Simulation summary

Q: What does DFT (r2SCAN) give for an O atom (bonded to 1 In and 3 Zn; 2.88 Å from the defect) at an O vacancy holding one H (charge -1; as H on metal; the missing O was bonded to 4 Zn; nearest metals Zn at 1.7 Å, Zn at 1.8 Å, Zn at 2.3 Å, Zn at 3.2 Å and Zn at 3.4 Å) in amorphous In-Zn oxide (In:Zn = 1:2) (remark: not checked against measurements; a learned potential made the glass; it may ionize in a larger cell; metals trap two of the electrons, and in HSE06 such forms are almost never as stable as charge +1; includes a lasting rearrangement of the glass; without the cell's charged background, about 0.2 eV higher per unit of positive charge; with the core hole its sign may differ)?
A: The initial-state ΔBE(O 1s) vs. the O mean in the defect-free film is 0.38 eV and the O 1s binding energy shift in the initial-state approximation, relative to the same atom without the defect is 0.09 eV.

Task: estimate the hybrid DFT (HSE06) result for Sb migration by the interstitial mechanism in zinc-blende InP [F-43m] (path: the lowest for long-range travel, charge +3) (remark: a rival form or path lies close; the same calculation in r2SCAN missed its lab check).
Answer: minimum eigenvalue of ΔPij = Pij(saddle) − ⟨Pij(ground state)⟩, averaged over orientations, P being the elastic dipole tensor (positive for expansion) -5.2 eV, intermediate principal value of the saddle-point elastic dipole tensor relative to the orientation-averaged ground state (positive = expansive) -4.9 eV and largest eigenvalue of ΔPij = Pij(saddle) − ⟨Pij(ground state)⟩ averaged over orientations (positive for lattice expansion) 6.2 eV

Task: estimate the DFT (PBEsol) result for silver atoms randomly occupying tungsten lattice sites in W [Im-3m, #229] (concentration of 3.0 per 100 host sites).
Answer: typical Ag–Ag nearest-neighbor distance 5.35 Å, typical dNN(Ag→W) 2.76 Å and typical W–W nearest-neighbor distance 2.70 Å

Task: estimate the B3LYP-D4/C-PCM result for aqueous-phase Si–H scission of SiH2(OH)-H by HF (microsolvated by 3 extra waters, 1 mol/L etchant, associative route) (remark: this method missed its lab check).
Answer: free energy rise between the two structures that determine the ωB97M-V barrier (25 °C) 74.2 kJ mol⁻¹

Task: estimate the ωB97X-V result for the reactant complex (RC) of the protolysis RuO(OH)F3(g) + H2O(g) → RuO(OH)2F2(g) + HF(g) (singlet spin state).
Answer: H–F separation for the bond created by the reaction 2.22 Å and Mayer bond order of the new H–F bond made by the reaction 0.00

Task: estimate the HSE06 ΔSCF on r²SCAN+rVV10 geometries result for a surface Hf atom (bonded to 5 O, and to F and C of the adsorbate; 1.4 Å below the adsorbate-free surface's top heavy atom) beside reacted hexafluorobutadiene (split into C4F4 (on Hf and O) and 2 × F (on Hf)) on bare monoclinic HfO2(001) (coverage 0.95 per nm²) (remark: its lab check passed, but had no case like this; the surface is metastable, as it has a lower form; other products may be lower; less sure for a transition metal in a compound).
Answer: XPS chemical shift of Hf 4f7/2 from the substrate component 0.30 eV

Q: What does DFT (r2SCAN) give for the 6 Zn atoms in amorphous In-Ga-Zn oxide (In:Ga:Zn = 10:1:1) (defect-free, quenched sample 7) (remark: not checked against measurements; a learned potential made the glass)?
A: The one-sigma scatter of initial-state 1s BE shifts among Zn atoms is 0.31 eV, the minimum initial-state ΔBE(Zn 1s) referenced to the average BE is -0.43 eV and the maximum ΔEB(Zn 1s) (initial-state, relative to the atoms' mean) is 0.42 eV.

Q: What does ωB97M-V/SMD//B3LYP-D4 give for the second intermediate in the aqueous cleavage of the Ge-Ge bond of Ge(GeH3)(OH)2-GeH3 (a cluster model of germanium) by F⁻ (6 further explicit waters, etchant at 1 mol/L, associative path; at this point: with the bond broken and a new group on the center)?
A: The q_IAO(central Ge) is 1.37 e, the q_IAO(leaving Ge) is -0.39 e and the WBI of the newly formed Ge–F bond is 0.59.

Q: What does LAK on r²SCAN geometries give for an O atom (bonded to 3 In and 2 Zn; 3.06 Å from the defect) at an O vacancy holding one H (charge -1; as H on metal; the missing O was bonded to 1 In and 3 Zn; nearest metals Zn at 1.9 Å, Zn at 2.1 Å, Zn at 2.1 Å, In at 2.2 Å and Zn at 3.1 Å) in non-crystalline In-Zn oxide of metal composition In:Zn = 1:3 (remark: such values missed their lab check; a learned potential made the glass; it may ionize in a larger cell; metals trap two of the electrons, and in HSE06 such forms are almost never as stable as charge +1)?
A: The nuclear quadrupole coupling constant C_Q of ¹⁷O is 1.70 MHz.

Q: What does r²SCAN+rVV10 on rev-vdW-DF2 geometries give for an ordered monolayer of the sulfonic acid C12H26O3S (R-SO3H → RSO3* + H*, R = dodecyl, H* on a surface anion) on uncovered β-Ga2O3 (010) surface (4.37 × 10¹⁴ molecules/cm², 3 per cell) (remark: not checked against measurements; the uncoated surface has a lower, rebuilt form)?
A: The energy of reaction per attached molecule starting from the unfunctionalised substrate and the gas (negative if downhill) is -3.95 eV.

Task: estimate the ωB97M-V/SMD//B3LYP-D4 result for the second transition state in the aqueous cleavage of the Ti-N bond of Ti(NH2)3-NHTi(NH2)3 (a cluster model of a nitrogen-rich nitride of Ti) by HO2⁻ (keeping its O-O bond) (3 further explicit waters, etchant at 1 mol/L, a path on which the metal first binds the new group; at this point: H transfer).
Answer: Wiberg bond index (WBI) for the Ti-N bond to the departing group 0.46, q_IAO(central Ti) 1.28 e and q_IAO(leaving N) -0.94 e

Q: What does DFT (PBEsol) give for the band of the Mo-O stretch of O bonded to Mo (one mode per cell) at the reacting site after the step O-MoO2Cl* + H2O → O-MoO2(OH)* + HCl (earlier: MoO2Cl2 binds at O-H and loses Cl as HCl) on amorphous InGaZnO4 with a surface OH density of 6.9 nm⁻² (A_cell = 1.2 nm²) (remark: not checked against measurements; one small patch, and a learned potential made the glass; the product may have lower forms)?
A: The surface-normal component of the infrared intensity per cell is 35 km/mol.

Q: What does PBEsol on HSE06 geometries give for a pair made of a substitutional indium impurity at the gallium site and a substitutional manganese impurity at the gallium site in wurtzite GaN (charge +1, spin 3/2, about C1 symmetry, nucleus: N with 1 Mn at 1.88 Å and 3 Ga at 1.99 to 2.01 Å, 1.88 Å from the atom with the most spin)?
A: The ¹⁴N isotropic hyperfine coupling constant is -1.28 MHz, the ¹⁴N anisotropic hyperfine constant b (A∥ = a + 2b) is -1.16 MHz, the e²Qq/h (¹⁴N) is 0.77 MHz and the net spin within the atom's Voronoi cell is 0.011 electrons.

Task: estimate the DFT (LDA) result for Gd/F co-substituted rutile TiO2 (1 Ti-site Gd and 1 O-site F per 16 f.u.) (minimum-energy configuration among those examined, no residual stress, sp. gr. Cm, rutile parent-cell axes (a ≤ b)) (remark: not checked against measurements; the rutile cell can't hold a distortion that may lower it).
Answer: unit-cell edge length a 4.569 Å, cell parameter along the b axis 4.569 Å, c 2.973 Å, cell volume per formula unit 31.02 Å^3 and largest departure of a unit-cell angle from 90° 0.9 °

Q: What does DFT (PBEsol) give for a cluster of 3 Zn atoms on the bare GaAs(110) surface (adsorption only, no surface reaction) (remark: the same calculation in r2SCAN+rVV10 missed its lab check; may include a change of the surface itself)?
A: The flat-lying to heaped or upright conversion energy is 0.58 eV.

Task: estimate the RPBE//rev-vdW-DF2 result for the reaction CH3C(O)2CHC(CH3)O* + O* → CH3C(O)2CHC(CH2)O* + OH* on Ir(100).
Answer: activation energy relative to the separately adsorbed reactants 0.73 eV

Q: What does HSE06-D3(BJ)//r²SCAN+rVV10 give for the etch step (*Si)SiCl3 + *Ge-Cl → *Si-*Ge + SiCl4(g), where the two that stay were already bonded before the step (SiCl4 leaving, with a neighbour's Cl; once the site has reacted with 2 Cl2) on Si0.5Ge0.5(100)(2×1) with two Cl per dimer (one on each atom) (on the Si atom starting with three Si–Cl bonds (2.05, 2.05, 2.06 Å) and one Si–Si bond (2.46 Å), rupture of the 2.46 Å bond, 1.22 nm² per cell) (remark: r2SCAN+rVV10 missed its lab check on barriers; includes the strain of a crowded layer; may include the relief of strain in an etched pit; one random arrangement of the alloy)?
A: The backward activation energy Ea,b (adsorbed products as reference) is 1.33 eV.

Task: estimate the r²SCAN+rVV10 result for the band of the twist of CH2 bonded to C and Si (mixed with the rock of CH3 bonded to C; the lower in wavenumber of 2 such; one mode per cell) at the reacting site after the step O-H* + Si(nPr)(OMe)3 → O-Si(nPr)(OMe)2* + MeOH on hydroxylated α-cristobalite SiO2(101) (single silanols, 4.9 OH/nm²) (A_cell = 1.6 nm²) (remark: not checked against measurements; the product may have lower forms).
Answer: surface-normal component of the infrared intensity per cell 0.7 km/mol

Task: estimate the r²SCAN+rVV10 result for a substrate-free ZrO2 film 6 cation layers thick, cut parallel to the (001) plane of the monoclinic P21/c crystal ((2×1) surface supercell, unpassivated, 1 Mg_Zr + 1 V_O per 54 Å², dopants in the top cation layer) (remark: not checked against measurements).
Answer: Mg substitution energy, rocksalt MgO consumed and monoclinic ZrO2 produced 0.088 eV per Mg and doping-induced shift of the dopant-side vacuum level relative to the far-side vacuum level -0.57 eV

Q: What does r²SCAN+rVV10 with HSE06 band edges give for interstitial molybdenum in 2H-WSe2 (remark: a lower state may be missing; less sure for a partly filled d or f shell; a charge may not be stable)?
A: The E(+3/+2) - E_VBM is 0.12 eV and the E_CBM - E(+3/+2) is 1.38 eV.

Q: What does DFT (PBEsol) give for the band of the scissor of NH2 bonded to Ru and Si (one mode per cell) at the reacting site after the step Ru(dmbd)(CO)3 → Ru(dmbd)(CO)2* + CO (dmbd = 2,3-dimethylbutadiene) on β-Si3N4(0001) with surface densities of 6.0 nm⁻² for NH2 and 6.0 nm⁻² for NH (A_cell = 1.5 nm²) (remark: such values missed their lab check in r2SCAN+rVV10; the product may have lower forms)?
A: The band position (harmonic approximation) is 1523 cm-1.

Task: estimate the DFT (r2SCAN) result for an O atom (bonded to 1 Ga and 2 Zn; 3.65 Å from the defect) at interstitial H (charge -1; as H on metal; nearest metals Zn at 1.7 Å, Ga at 1.8 Å, Ga at 2.7 Å, Zn at 2.8 Å and Zn at 3.0 Å) in non-crystalline Ga-Zn oxide of metal composition Ga:Zn = 1:2 (remark: not checked against measurements; a learned potential made the glass; usually not the lowest form at this charge; includes a lasting rearrangement of the glass; without the cell's charged background, about 0.2 eV higher per unit of positive charge; with the core hole its sign may differ).
Answer: initial-state ΔBE(O 1s) vs. the O mean in the defect-free film -0.30 eV and O 1s binding energy shift in the initial-state approximation, relative to the same atom without the defect 0.01 eV

Q: What does rev-vdW-DF2 give for H2 adsorbed on Si-terminated tetragonal WSi2(112) precovered with 8.0 Cl per nm² (1.24 nm² cell) (remark: the surface itself rearranges; the layer has a lower arrangement that the search missed; may include a further rebuilding of the surface)?
A: The d_H–H of the adsorbed species is 0.75 Å.

Task: estimate the r²SCAN on HSE06 geometries result for a pair made of substitutional sulfur and substitutional silicon in cubic diamond (C) (charge -1, spin 1/2, about Cs symmetry, nucleus: C with 4 C at 1.50 to 1.57 Å, 1.5 Å from the atom with the most spin) (remark: in a test radical the isotropic part was over 25% off the all-electron value).
Answer: carbon-13 contact hyperfine coupling 36.8 MHz and anisotropic ¹³C HFC A_aniso (A∥ = A_iso + 2A_aniso) 1.09 MHz